With DFT (r2SCAN), we obtain for orthorhombic V₅Ru₂Pt₃ in #65 a ΔH_f of -0.47 eV/atom.
With r2SCAN+rVV10, we obtain for orthorhombic CuGaGeP₃ in #17 a ΔH_f of -0.23 eV/atom.
Calculations on In2NbO3 in P21/c with DFT (r2SCAN) yield a ΔH_f of -1.93 eV/atom.
Calculations on monoclinic ordered Sn₀.₇₅Ge₀.₂₅Te in #8 with r2SCAN+rVV10 yield a ΔH_f of -0.22 eV/atom.
Calculations on LaNi in Cmcm with DFT (r2SCAN) yield a ΔH_f of -0.26 eV/atom. Experimentally, it has a formation enthalpy of -49.6 kJ/mol (298 K, high temperature calorimetry).
Calculations on tetragonal Ti₂Fe₃IrSi₂ in #122 with DFT (r2SCAN) yield a ΔH_f of -0.59 eV/atom.
With r2SCAN+rVV10, we obtain for orthorhombic CaIn₄S₅ in #44 a ΔH_f of -0.96 eV/atom.
With DFT (r2SCAN), we obtain for Cs2Cm2O5 in Fmmm a ΔH_f of -2.34 eV/atom.